Ge5Si3 (Pm) (+1.2% biaxial strain in the (001) plane) was studied in DFT (PBEsol), where its lowest optical phonon at the zone centre (negative if imaginary) equals 59.32 cm⁻¹. In1 N5 Sc3 Y1 (R3m) was studied in DFT (r2SCAN), where its volume equals 12 Å³ per atom. Within vdW-DF3-opt2, Ni1 Ru1 Sc2 (P4/mmm) (at p = 10 GPa) is found to have a volume of 15 Å³ per atom. Within hybrid DFT (HSE06), β-Sn (+1% [001] uniaxial strain) is found to have a lowest optical phonon at the zone centre (negative if imaginary) of 48.60 cm⁻¹. Pd2B (C2/m) (on the lattice of Ni2B) was studied in DFT (PBEsol) (remark: without LO-TO splitting), where its highest zone-center phonon equals 895 cm⁻¹. Within rVV10, In2TeS4 (C2/m) (-2.25% biaxial strain in the (001) plane) is found to have a volume of 26 Å³ per atom. Within DFT (r2SCAN), Al2 La1 Si2 Sr1 (P-3m1) (remark: doubtful) is found to have a Drude plasma energy (in the basal plane) of 3.370 eV. Within rMS-RPBEl, InGa3BSb5 (R3m) is found to have a volume of 28 Å³ per atom. Within DFT (r2SCAN), Cl1 Co1 F1 (P2₁/m) (remark: doubtful: it includes the strain energy of another functional's geometry) is found to have a formation energy of -1.6 eV per atom. Within PET-OMAD-S (machine-learned potential), MoPd2 (Immm) is found to have a volume of 15 Å³ per atom. Cd1 P8 Zn3 (P1) was studied in DFT (r2SCAN), where its electron effective mass equals 0.53 electron masses. Cd1 Mg1 Se3 Zn1 (P3m1) was studied in PBEsol+D3(BJ), where its formation energy equals -0.7 eV per atom. Within rev-vdW-DF2, RbK2NaBr4 (P2/m) (-1.5% biaxial strain in the (001) plane) is found to have a volume of 35 Å³ per atom. Mn1 O3 Si1 (Pmma) was studied in rVV10 (remark: not the ground state), where its magnetic moment equals 1.0 μB per atom. Within DFT (LDA), β1-Cu3Al (Fm-3m) (+1% uniaxial strain along [001]) is found to have a volume of 12 Å³ per atom. Within DFT (PBEsol), Ga3 O6 Sc1 (R-3) is found to have a mean electronic relative permittivity of 4.660, a long-wavelength refractive index (mean over directions) of 2.159 and a birefringence (extraordinary less ordinary index) of -0.033.